DFT results

We ran r2SCAN+rVV10 on RhSnTe4 (space group No. 12) and found that its R at λ = 450 nm is 56 %, its R at λ = 550 nm is 50 %, its R at λ = 633 nm is 49 % and its R at λ = 650 nm is 49 %.